La₇Rh₃ (P6₃mc, no. 186) was studied in DFT-r2SCAN, where its heat of formation equals -0.57 eV/atom.

Mg₂Co₂Ge (P4/mbm, no. 127) was studied in DFT-r2SCAN, where its heat of formation equals -0.04 eV/atom.

YCu₂GeSi (I4mm, no. 107) was studied in DFT-r2SCAN, where its heat of formation equals -0.59 eV/atom.

Li₂FeV(PO₄)₂ (P2₁/m, no. 11) was studied in r2SCAN+U, where its heat of formation equals -2.45 eV/atom.

Within DFT-r2SCAN, CaAgScSe3 (P21/m) is found to have a heat of formation of -1.58 eV/atom.

Li₃NiIn₂O₆ (C2/m, no. 12) was studied in r2SCAN+U, where its heat of formation equals -1.81 eV/atom.

Within r2SCAN+rVV10, K₂PdBr₄Cl₂ (C2/m, no. 12) is found to have a heat of formation of -1.23 eV/atom.

Within DFT-r2SCAN, KGaH₃BP₂O₁₀ (C2/c, no. 15) is found to have a heat of formation of -2.11 eV/atom.

Within DFT-r2SCAN, Y₆P₂Se₃S (C2/m, no. 12) is found to have a heat of formation of -2.09 eV/atom.

Y6Rh5In (Immm) was studied in DFT-r2SCAN, where its heat of formation equals -0.78 eV/atom.

Mg₃(TeO₃)₂Cl₂ (C2/m, no. 12) was studied in r2SCAN+rVV10, where its heat of formation equals -2.00 eV/atom.

Within DFT-r2SCAN, RhIn₆Ge₂ (P-62m, no. 189) is found to have a heat of formation of -0.07 eV/atom.

MgNi4Sn5 (C2/m) was studied in DFT-r2SCAN, where its heat of formation equals -0.11 eV/atom.

Sr₂RhPt₃In₄ (P-4m2, no. 115) was studied in DFT-r2SCAN, where its heat of formation equals -0.75 eV/atom.

Sc6MnRh5 (Immm) was studied in DFT-r2SCAN, where its heat of formation equals -0.88 eV/atom.

Within r2SCAN+rVV10, C₁₀H₄S₄ (C222₁, no. 20) is found to have a heat of formation of 0.18 eV/atom.